When an O atom (bonded to 1 In and 2 Ga; 3.52 Å from the defect) at an O vacancy holding one H (charge -1; as H on metal; the missing O was bonded to 3 Ga; nearest metals Ga at 2.0 Å, Ga at 2.0 Å, Ga at 2.6 Å, In at 3.2 Å and Ga at 3.3 Å) in a-InGaO (In:Ga = 1:2) is calculated with r²SCAN (remark: such values missed their lab check; a learned potential made the glass; metals trap two of the electrons, and in HSE06 such forms are almost never as stable as charge +1), the nuclear quadrupole coupling constant C_Q of ¹⁷O is 6.08 MHz and the η_Q is 0.36. When Mg at the Σ11 (332)[1-10] symmetric tilt grain boundary in fcc Al (substituting for Al, 2.67 solute atoms per nm²) is calculated with LAK + Landauer transport (remark: the same calculation in r2SCAN missed its lab check on pure metals' clean boundaries; may not be converged), the segregation-induced change in GB specific resistance is 0.001 fΩ m², the resistance–area product (RA) is 0.381 fΩ m², the electron reflection coefficient R (mean) is 34.2 % and the areal Landauer conductance is 0.8963 ×10¹⁵ S/m². When the gas-phase ion-pair formation e⁻ + TiCpF2 → TiCpF⁺ + F⁻ + e⁻ is calculated with CCSD(T)//ωB97X-D3(BJ) (remark: not checked against measurements), the reaction threshold energy from thermochemistry at 0 K is 9.38 eV. We ran HSE06-D3(BJ)//r²SCAN+rVV10 on the ligand transfer F* + SiHCl(CH3)2 → Cl* + SiHF(CH3)2, which hands Cl to a top Hf atom (originally bonded to 5 F and 1 O) on a-HfO2 with an areal fluorine density of 6.7×10¹⁴ cm⁻² (surface area of 1.19 nm² per cell) (remark: r2SCAN+rVV10 missed its lab check on barriers; a higher saddle may lie on the way; a more strongly bound state lies off this path; one patch of a glass that a learned potential made; the barrier may be largely the molecule's release from another site; the surface is metastable, as it has a lower form) and found that its overall activation energy with desorption included, taken as the largest climb from any state to a later one is 1.22 eV. When the (v_Ga–Hf_Ga) defect complex in beta-gallium oxide [C2/m] (first Ga site 4-coordinate by O, mean 1.84 Å, second Ga site 4-coordinate by O, mean 1.84 Å, spin-only moments 2 μB (charge 0) and 1 μB (charge -1)) is calculated with DD-r²SCAN (remark: it has rearranged away from the named sites; one charge is never the lowest (negative U); such values missed their lab check), the photoluminescence linewidth at 0 K for recombination of a conduction-band electron with the defect in charge state 0 is 0.57 eV. When Cl diffusion along the coherent interface of Rh(111) with Ru(0001) (matched at 1:1 surface cells, rotated by 0°, Ru strained by -0.6% and -0.6%) is calculated with r²SCAN (remark: this method missed its lab check; an idealized interface), the substitutional chlorine energy relative to the most stable chlorine state there is 0.00 eV, the relative energy of the substitutional Cl–vacancy pair on Rh sites, referenced to the most stable Cl state there is 0.40 eV and the relative energy of the Cl interstitial or interstitialcy, referenced to the most stable Cl state there is 2.50 eV. When Ir(EtCp)(cod) adsorbed on Ir(211) precovered with 5.5 H per nm² (1.82 nm² cell, cod: 1,5-cyclooctadiene) is calculated with r²SCAN+rVV10//rev-vdW-DF2 (remark: the same calculation in rev-vdW-DF2 missed its lab check on clean surfaces; an adsorbate's ring lies on the surface, and has nearly left its metal), the E_ad (negative = bound) is -3.72 eV and the adsorption energy difference from the bare surface (positive if weaker) is 1.43 eV. We ran PBEsol ΔSCF on r²SCAN+rVV10 geometries on a surface Co atom (bonded to 9 Co, and to 2 C of the adsorbate; 0.2 Å above the adsorbate-free surface's top heavy atom; one of 2 alike) beside intact adsorbed benzotriazole on pristine cobalt (0001) substrate (adsorbed at an areal density of 1.19/nm²) (remark: its lab check passed, but had no case like this; its calibration, in a metal, may not carry over; about the mean of a spin-split line) and found that its Co 2p3/2 core-level binding energy (CLBE, Fermi-level reference, aligned to one measured peak) is 778.20 eV.